Simulation summary

The (101) surface of Hf2Ni2Ga (P4/mbm) (11.8 Å film) was studied in r²SCAN-L (remark: doubtful: it includes the strain energy of another functional's geometry), where its specific surface energy equals 2.02 J/m².
Within DFT-LDA, the (100) surface of KTlSe2 (I4/mcm) (12.0 Å film) (remark: doubtful: it includes the strain energy of another functional's geometry) is found to have a specific surface energy of 0.28 J/m².
the C40 VSi2 (11-20) surface (P6222, #180) (9.8 Å thick) was studied in r²SCAN, where its specific surface energy equals 2.32 J/m².
Within r²SCAN+D3(BJ)-ATM, the Al3InP3As (010) surface (Cm, #8) (7.9 Å thick) is found to have a specific surface energy of 1.00 J/m².
Within GGA-PBEsol, the CuIr8 (100) surface (I4/mmm, #139) (4.0 Å thick) is found to have a specific surface energy of 3.24 J/m².
Within BEEF-vdW, the (100) surface of Mg3La2Co2 (C2/m) (5.0 Å film) (remark: doubtful: it includes the strain energy of another functional's geometry) is found to have a specific surface energy of 0.73 J/m².
the rock salt ThN (001) surface (Fm-3m, #225) (12.8 Å thick) was studied in PET-OMat-S (machine-learned potential), where its specific surface energy equals 0.96 J/m².
Within GGA-PBEsol, the Hf2N2O (010) surface (P21/m, #11) (5.1 Å thick) is found to have a specific surface energy of 2.15 J/m².
The (001) surface of BaPd4B (Pnma) (11.9 Å film) was studied in GGA-PBEsol, where its specific surface energy equals 1.10 J/m².
Within GGA-PBEsol, the (100) surface of Ti2TaNb3 (P-1) (10.4 Å film) is found to have a specific surface energy of 2.53 J/m².
Within r²SCAN, the (100) surface of V5Cr (Cmmm) (6.2 Å film) is found to have a specific surface energy of 2.89 J/m².
the RhLaBa2O6 (110) surface (Fm-3m, #225) (12.0 Å thick) was studied in r²SCAN+D3(BJ) (remark: doubtful: it includes the strain energy of another functional's geometry), where its specific surface energy equals 1.24 J/m².
Within HSE, the (11-20) surface of La2AsSb (P63/mmc) (6.6 Å film) (remark: doubtful: it includes the strain energy of another functional's geometry) is found to have a specific surface energy of 1.00 J/m².
The (010) surface of MgHgS2 (Pna21) (4.1 Å film) was studied in GGA-PBEsol, where its specific surface energy equals 0.34 J/m².
Within r²SCAN, the Al4Ir3 (0001) surface (R-3m, #166) (6.7 Å thick) is found to have a specific surface energy of 1.73 J/m².
the RbBrF2 (11-20) surface (R-3m, #166) (9.1 Å thick) was studied in GGA-PBEsol, where its specific surface energy equals 0.13 J/m².
the Zr2Hf2CN (100) surface (Cmmm, #65) (11.3 Å thick) was studied in r²SCAN, where its specific surface energy equals 2.20 J/m².
the Co2Sc7Se2 (010) surface (Imm2, #44) (20.7 Å thick) was studied in r²SCAN, where its specific surface energy equals 1.89 J/m².
Within GGA-PBEsol, the Ir2ZrCa (110) surface (P4/mmm, #123) (6.8 Å thick) is found to have a specific surface energy of 1.71 J/m².
the Ga3PtSr (100) surface (I4mm, #107) (10.9 Å thick) was studied in PET-OMat-S (machine-learned potential), where its specific surface energy equals 0.74 J/m².
Within PET-OMat-S (machine-learned potential), the Mo4W3Ta2 (11-20) surface (P-3m1, #164) (4.5 Å thick) is found to have a specific surface energy of 2.79 J/m².
the Rb2N3I (100) surface (P4/mbm, #127) (6.2 Å thick) was studied in r²SCAN, where its specific surface energy equals 0.18 J/m².
Within HSE, the (10-11) surface of Ti4C (R-3m) (7.7 Å film) (remark: doubtful: it includes the strain energy of another functional's geometry) is found to have a specific surface energy of 2.30 J/m².
Within SCAN+rVV10, the Ag2Pd (001) surface (I4/mmm, #139) (11.8 Å thick) is found to have a specific surface energy of 1.32 J/m².